gallium vacancy near the heterointerface of pseudomorphic Al0.5Ga0.5N grown on GaN(0001), 1.6 Å into GaN from interface 2, N-polarity (000-1) face of GaN touching Al0.5Ga0.5N, 4 bonds to N by HSE06 (remark: one site in one model; the defect moves or rebonds away from this site; not converged with the cell's size; this method missed its lab check) -> +3/0 CTL relative to the Al0.5Ga0.5N VBM 1.15 eV, thermodynamic transition level (+3/0), energy below the conduction band edge of Al0.5Ga0.5N 3.00 eV